crystal & space group & case & theory & result & lab value \\
\hline
trigonal Al$_{4}$Au$_{3}$Co & P$\bar{3}$m1 & - & HSE06 & volume 17.0 Å³ per atom & - \\
thortveitite-type In2Ge2O7 & C2/m & - & PBEsol+D3(BJ) & computed band gap 2.07 eV & band gap = 4.43 eV \\
ScSbSeTe2 & R-3m & - & rev-vdW-DF2 & formation energy -0.76 eV per atom & - \\
MnFe2Pt2Ni5 & P4mm & -2.4% uniaxial strain along [001] & PBEsol & density of states within about 0.2 eV of the Fermi level 1.303 states/eV per atom; spin polarisation near the Fermi level -38.76 %; largest spin moment on one atom 3.282 μB; energy relative to the unstrained cell 2.391 meV/atom; uniaxial stress, positive in tension -2.246 GPa & - \\
tetragonal CoGa$_{2}$SrZn & P4/mmm & - & PBEsol+DMFT & largest lasting moment of a d shell in the paramagnet 0.178 μB; largest instantaneous moment of a d shell 1.348 μB; mass enhancement of the quasiparticles 1.170 & - \\
cubic Ca$_{6}$HfS$_{8}$ & Fm$\bar{3}$m & -1.5% uniaxial strain along [111] & r²SCAN & hole mass (harmonic mean over directions) 0.678 m_e; energy relative to the unstrained cell 1.429 meV/atom; uniaxial stress, positive in tension -1.201 GPa & - \\
rhombohedral BeCd$_{7}$SeTe$_{7}$ & R3m & - & r²SCAN & density 5.582 g/cm³; mean distance to the nearest neighbour 2.730 Å; lattice constant a 4.520 Å; lattice constant c 89.19 Å; mean distance from the Be site to its 4 nearest neighbours 2.627 Å & - \\
ScHfIrCo & F-43m & -1% biaxial strain in the (110) plane & PBEsol & magnetic moment 0.19 μB per atom & - \\